At the DFT (r2SCAN) level, Cr2V3W3 (010) (space group Immm, #71) (8.5 Å thick) (remark: doubtful) shows a density of states within about 0.2 eV of the Fermi energy of 0.750 states/eV per atom.
At the r2SCAN+rVV10 level, Ba2IrNiZn6 (11-20) (space group R-3m, #166) (13.2 Å thick) shows a density of states within about 0.2 eV of the Fermi energy of 0.405 states/eV per atom.
According to DFT (LDA), InZr3 (10-10) (space group P63/mmc, #194) (10.8 Å thick) has a density of states within about 0.2 eV of the Fermi energy of 1.000 states/eV per atom.
According to DFT (r2SCAN), FeHf4Si (101) (space group P4/mcc, #124) (6.1 Å thick) has a density of states within about 0.2 eV of the Fermi energy of 1.012 states/eV per atom.
At the DFT (r2SCAN) level, Ga2Rh2Sr (100) (space group P4/nmm, #129) (4.3 Å thick) (remark: doubtful) shows a density of states within about 0.2 eV of the Fermi energy of 0.330 states/eV per atom.
According to DFT (PBEsol), Co3Fe5NiPd (110) (space group P4mm, #99) (5.7 Å thick) has a density of states within about 0.2 eV of the Fermi energy of 0.816 states/eV per atom, a spin polarization near EF of -64.39 % and a largest atomic spin magnetic moment of 2.983 μB.
According to DFT (PBEsol), HfInPd (10-10) (space group P-62m, #189) (13.1 Å thick) has a density of states within about 0.2 eV of the Fermi energy of 0.752 states/eV per atom.
According to r2SCAN+rVV10, ReB2-type B2Ru has a density of states within about 0.2 eV of the Fermi energy of 0.355 states/eV per atom.
At the DFT (r2SCAN) level, the (010) surface of La5YSb6 (space group C2/m) (20.4 Å film) shows a density of states within about 0.2 eV of the Fermi energy of 0.169 states/eV per atom.
At the LDA+U level, Co2Ge2Tm (100) (space group I4/mmm, #139) (3.9 Å thick) (remark: doubtful) shows a density of states within about 0.2 eV of the Fermi energy of 1.196 states/eV per atom.
At the vdW-DF3-opt2 level, a slab model of the (110) surface of Ag8ScZn2 (≈8-Å-thick layer, indices in the ordered crystal's lattice basis) shows a density of states within about 0.2 eV of the Fermi energy of 0.444 states/eV per atom.
According to DFT (PBEsol), Ge2LaRh4 (100) (space group P42/mnm, #136) (11.6 Å thick) has a density of states within about 0.2 eV of the Fermi energy of 0.674 states/eV per atom.